formula; case; functional; d_min(C_ads-Hf_surf) [Å]; maximum adsorption-induced C–O bond length change [Å]
CO on hydroxylated m-HfO2 (-111) with 2.3 on-top OH, 2.3 bridging OH and 2.3 co-adsorbed H2O molecules per nm²; non-dissociative adsorption, θ = 0.76 nm⁻²; r2SCAN+rVV10; 2.52; -0.002